Computed values

compound; space group; case; method; remark; result
FeCo7; Fm-3m; neutral point defect V_Fe, Fe-rich; r2SCAN meta-GGA; -; "ΔEf without atomic relaxation 2.21 eV; ΔM_tot -2.1 μB"
Ba2CaC6O6N6; R-3; neutral point defect V_Ca, Ca-rich; r2SCAN meta-GGA; -; "ΔEf without atomic relaxation 11.57 eV; ΔM_tot 2 μB"
La6MoO12; R-3; neutral point defect V_La, La-rich; r2SCAN meta-GGA; -; "ΔEf without atomic relaxation 14.95 eV; ΔM_tot 1 μB"
Sr3In2P4; Pnnm; neutral point defect V_Sr, site 4g at 0.29 0.2 0, Sr-rich; r2SCAN+rVV10; -; "ΔEf without atomic relaxation 5.31 eV; ΔM_tot 0.0 μB"
Sc2Pt3Si2; Pbam; neutral point defect V_Sc, Sc-rich; r2SCAN meta-GGA; -; "ΔEf without atomic relaxation 4.41 eV; ΔM_tot 0.0 μB"
SrAg2F8; I422; neutral F vacancy, F-rich; r2SCAN meta-GGA; -; "ΔEf without atomic relaxation 2.80 eV; ΔM_tot 1 μB"
AgNO3; R3c; neutral Ag vacancy, Ag-rich; r2SCAN meta-GGA; -; "ΔEf without atomic relaxation 1.35 eV; ΔM_tot 1 μB"
Zr3SiO8; I-42m; neutral point defect V_Zr, site 4d at 0 0.5 0.25, Zr-rich; r2SCAN meta-GGA; -; "ΔEf without atomic relaxation 18.17 eV; ΔM_tot 2 μB"
magnesium pyrovanadate (Mg2V2O7); P-1; neutral point defect v_O, site 2i at 0.32 0.26 0.23, O-rich; r2SCAN meta-GGA; -; "ΔEf without atomic relaxation 5.17 eV; ΔM_tot 2 μB"
lanthanum pentaphosphate (LaP5O14); P2_1/c; neutral point defect V_La, La-rich; r2SCAN meta-GGA; -; "ΔEf without atomic relaxation 19.80 eV; ΔM_tot 3 μB"
MnCu7; Fm-3m; neutral Cu vacancy, site 24d at 0 0.25 0.25, Cu-rich; r2SCAN meta-GGA; -; "ΔEf without atomic relaxation 1.20 eV; ΔM_tot 0.2 μB"
praseodymium ruthenate pyrochlore; -; neutral point defect V_O, site 48f at 0.42 0.12 0.12, O-rich; r2SCAN meta-GGA; -; "ΔEf without atomic relaxation 4.60 eV; ΔM_tot (excluding 4f moments) 0.0 μB"
Bi2GeTe4; R-3m; neutral point defect V_Ge, Ge-rich; r2SCAN+rVV10; -; "ΔEf without atomic relaxation 0.79 eV; ΔM_tot 0.0 μB"
iron ditelluride (FeTe2); Pa-3; neutral point defect V_Fe, Fe-rich; r2SCAN meta-GGA; -; "ΔEf without atomic relaxation 0.36 eV; ΔM_tot 3.9 μB"
Ta2Se3; P2_1/m; neutral point defect V_Ta, site 2e at 0.32 0.25 0.5, Ta-rich; r2SCAN meta-GGA; Another defect let the crystal relax to a form that is 5 meV per atom lower, so the crystal may be unstable, though in a metal so small a gain may come from the sampling of k-points; "ΔEf without atomic relaxation 1.67 eV; ΔM_tot 0.0 μB"
ZrNb3O6; R-3; neutral point defect V_Nb, Nb-rich; r2SCAN meta-GGA; -; "ΔEf without atomic relaxation 6.74 eV; ΔM_tot 1 μB"
PbFCl-type lanthanum oxychloride; -; neutral point defect V_La, La-rich; r2SCAN meta-GGA; -; "ΔEf without atomic relaxation 15.16 eV; ΔM_tot 1 μB"
ZrMoSi; Pnma; neutral point defect V_Si, Si-rich; r2SCAN meta-GGA; -; ΔEf without atomic relaxation 4.25 eV
Y5Ru2; C2/c; neutral point defect V_Y, site 8f at 0.22 0.08 0.32, Y-rich; r2SCAN meta-GGA; -; "ΔEf without atomic relaxation 2.97 eV; ΔM_tot 0.0 μB"
YAgSi; P-62m; neutral point defect V_Si, site 1a at 0 0 0, Si-rich; r2SCAN meta-GGA; -; "ΔEf without atomic relaxation 1.73 eV; ΔM_tot 0.0 μB"
Ba4La2RuSbO12; C2/m; neutral Ru vacancy, Ru-rich; r2SCAN meta-GGA; -; "ΔEf without atomic relaxation 12.07 eV; ΔM_tot 2 μB"
Ba2Bi2O5; P2_1/c; neutral point defect V_Bi, Bi-rich; r2SCAN meta-GGA; -; "ΔEf without atomic relaxation 7.29 eV; ΔM_tot 1 μB"
Sm11Ni4In9; Cmmm; neutral Ni vacancy, Ni-rich; r2SCAN meta-GGA; -; "ΔEf without atomic relaxation 0.82 eV; ΔM_tot (excluding 4f moments) 0.0 μB"
ScCrC2; P6_3/mmc; neutral point defect V_Cr, Cr-rich; r2SCAN meta-GGA; -; "ΔEf without atomic relaxation 2.29 eV; ΔM_tot 0.2 μB"